Calculated properties

- AlN, Na substitutional on Al, charge 0, spin 1, about Cs symmetry, nucleus: N with 3 Al at 1.82 to 1.84 Å and 1 Na at 2.20 Å, 3.55 Å from the atom with the most spin: PBEsol on HSE06 geometries isotropic ¹⁴N hfcc 1.42 MHz, nitrogen-14 anisotropic hyperfine parameter (A∥ − a)/2 3.28 MHz, C_Q(¹⁴N) -0.35 MHz, atomic spin population (Voronoi partitioning) 0.145 electrons